Computed values

According to DFT (PBEsol), β-Li3Sb (strained +2.4% in shear between [110] and [001]) (remark: without LO-TO splitting) has a highest optical phonon frequency at Γ of 359 cm-1.
At the HSE06 hybrid DFT level, CsGeSbI6 (P312) (at 4 GPa) (remark: without LO-TO splitting) shows a highest optical phonon frequency at Γ of 181 cm-1.
At the r2SCAN+SOC level, CdZn3SeS3 (Amm2) shows an average volume per atom of 21.7 Å^3/atom.
According to r2SCAN meta-GGA, VTaCB (P-6m2) has a phonon contribution to the basal-plane electrical resistivity at 300 K of 33.27 uOhm cm, a ρ_ph(300 K) along c of 7.993 uOhm cm, a λ of 0.330 and an electron mean free path at 300 K of 9.970 nm.
At the r2SCAN+D3(BJ)-ATM level, RbIn2 (Imma) shows a ΔH_f of -0.24 eV per atom.
According to HSE03, TiMo (Fd-3m) has an average volume per atom of 15.8 Å^3/atom.
According to DFT-LDA, IBrCl2 (P-1) (at 2 GPa) has an average volume per atom of 25.9 Å^3/atom.
At the HSE06 hybrid DFT level, marcasite-type RuN2 shows an average volume per atom of 8.8 Å^3/atom.